First-principles data

| compound | symmetry | case | method | remark | electron affinity [eV] | experiment |
|---|---|---|---|---|---|---|
| orthorhombic BaCaSn | Pnma | (100) slab, Ba termination above Ca, from the bulk band edges | r2SCAN | - | 1.59 | - |
| Ni2SiO4 spinel | - | (111) slab, a half layer of Ni termination above 4 O, from the bulk band edges | HSE06 | - | 0.25 | - |
| stillwellite-type BaBAsO5 | - | (11-20) slab, 2 O termination above 2 O, Ba2As2, 2 O, B (out of BaBAs), O, 2 O, a half layer of O and 2 B, from the bulk band edges | HSE06 | - | 2.26 | - |
| hexagonal In2BP3O12 | P63/m | (10-11) slab, a half layer of O termination above P, from the bulk band edges | r2SCAN | - | 3.49 | - |
| orthorhombic Li4GeO4 | Cmcm | (111) slab, O termination above Li and 2 Li, from the bulk band edges | r2SCAN | - | 1.19 | - |
| tetragonal ordered BeSe0.5S0.5 | I-42d | (110) slab, Be2SeS termination above Be2SeS, from the bulk band edges | HSE06 | - | 3.03 | - |
| Cs3PuO4(OH)2·3H2O | C2/c | (11-1) surface, ending in H over 2 Cs, from the bulk band edges | r2SCAN | - | 2.38 | - |
| BiCuS2 | Pnma | (001) surface, ending in S over Cu, from the bulk band edges | r²SCAN+rVV10 | - | 4.69 | - |
| cubic Sr6HfO8 | Fm-3m | (100) slab, O termination above Sr4O2, from the bulk band edges | HSE06 | - | -0.31 | - |
| orthorhombic Ta2O5 | Pbam | (110) slab, O termination above O and Ta, from the bulk band edges | HSE06 | - | 3.81 | Ta2O5 (phase not stated): electron affinity 3.3 eV |
| orthorhombic Ag2HgSiS4 | Pmn21 | (010) slab, Ag2S2 termination above SiS, from the bulk band edges | r2SCAN | - | 4.58 | - |
| Hf2Pd2InBi | I-42d | (001) surface, ending in 2 Pd over Hf2InBi, from the bulk band edges | HSE06 | - | 3.67 | - |
| ilmenite-type LiNbO3 | - | (10-14) slab, O termination above 2 O, from the bulk band edges | HSE06 | - | 3.15 | LiNbO3 (R3c): electron affinity 1.5 eV |
| triclinic ordered Hf0.875Zr0.125O2 | P-1 | (001) slab, 2 O termination above 2 Hf, 2 O, 2 O and HfZr, from the bulk band edges | HSE06 | - | 2.01 | - |
| cubic Au3TaTe4 | P-43m | (110) slab, a half layer of Au2Te2 termination above AuTaTe2, from the bulk band edges | r²SCAN+rVV10 | - | 3.16 | - |
| orthorhombic ordered Mg0.25Zn0.75O | Pmn21 | (010) slab, Zn2O2 termination above MgZnO2, from the bulk band edges | HSE06 | - | 4.03 | - |
| InSbS3 | Pnma | (102) surface, ending in S over InSbS, from the bulk band edges | r²SCAN+rVV10 | - | 4.61 | - |
| orthorhombic La3GaOS5 | Pnma | (001) slab, S termination above GaS, from the bulk band edges | HSE06 | - | 4.69 | - |
| ZnGa2SeS3 | P1 | (201) surface, ending in ZnGa2SeS3 over ZnGa2SeS3, from the bulk band edges | r2SCAN | - | 4.01 | - |
| orthorhombic K2Ir(NH3)Cl5 | Pnma | (100) slab, H termination above NH2 (out of NH2Cl), Cl (out of NH2Cl) and IrCl2, from the bulk band edges | r2SCAN | - | 2.30 | - |
| triclinic BaC2O4 | P-1 | (012) slab, 2 O termination above O, from the bulk band edges | r2SCAN | - | 2.96 | - |
| tetragonal RuIn3 | P42/mnm | (001) slab, a half layer of In termination above In, from the bulk band edges | HSE06 | - | 3.42 | - |
| monoclinic Dy4B4O11F2 | C2/c | (100) slab, O termination above B2O, from the bulk band edges | r2SCAN | 4f levels left out | 1.41 | - |
| fluorite CeO2 | - | (111) slab, O termination above Ce, from the bulk band edges | HSE06 | - | 3.81 | CeO2 (Fm-3m): electron affinity 4 eV (from conduction band minimum versus vacuum) |
| hexagonal La(CO3)F | P-62m | (10-10) slab, O termination above C, from the bulk band edges | r2SCAN | - | 1.35 | - |
| tetragonal Ga4SnSb2Se | I-42m | (101) slab, a half layer of Se termination above Ga, from the bulk band edges | HSE06 | - | 4.33 | - |
| tetragonal ordered Mg0.75Zn0.25O | P4/mmm | (001) slab, ZnO termination above MgO, from the bulk band edges | r2SCAN | - | 1.89 | - |
| orthorhombic Ca4Mn2O7 | Cmce | (100) slab, 2 O termination above 2 Ca, from the bulk band edges | HSE06 | - | 0.35 | - |
| hexagonal MoN2 | P-6m2 | (0001) slab, N termination above Mo, from the bulk band edges | r2SCAN | - | 5.61 | - |
| monoclinic Zr(C2O4)(OH)2 | C2/c | (110) slab, O termination above CH, from the bulk band edges | HSE06 | - | 2.07 | - |
| orthorhombic CaFeOSe | Pnma | (001) slab, Ca termination above Se, from the bulk band edges | r2SCAN | - | 2.06 | - |
| hexagonal RbNiCl3 | P63/mmc | (11-20) slab, Cl termination above RbNiCl, from the bulk band edges | r²SCAN+U | - | 3.88 | - |